Calculations on Y3RuAl3Sn2 in P-62m with MACE-MPA-0 (machine-learned potential) yield an elastic constant C44 of 67.99 GPa, a Poisson's ratio (Hill average) of 0.247, a longitudinal speed of sound in a polycrystal of 4.892 km/s, a transverse speed of sound in a polycrystal of 2.836 km/s and an elastic Debye temperature of 334.2 K.

With r²SCAN, we obtain for TeO3 in R-3c an elastic constant C44 of 186.4 GPa, a Poisson's ratio (Hill average) of 0.119, a longitudinal speed of sound in a polycrystal of 6.541 km/s, a transverse speed of sound in a polycrystal of 4.303 km/s and an elastic Debye temperature of 621.8 K.

Calculations on rhombohedral BiAlO3 with PET-OMAD-S (machine-learned potential) yield an elastic constant C44 of 64.32 GPa, a Poisson's ratio (Hill average) of 0.269, a longitudinal speed of sound in a polycrystal of 5.259 km/s, a transverse speed of sound in a polycrystal of 2.958 km/s and an elastic Debye temperature of 440.3 K.

Calculations on Gd3ScC in Pm-3m with PBEsol yield an elastic constant C44 of 31.17 GPa, a largest spin moment on one atom of 7.046 μB, a Poisson's ratio (Hill average) of 0.279, a longitudinal speed of sound in a polycrystal of 3.785 km/s, a transverse speed of sound in a polycrystal of 2.095 km/s and an elastic Debye temperature of 238.9 K.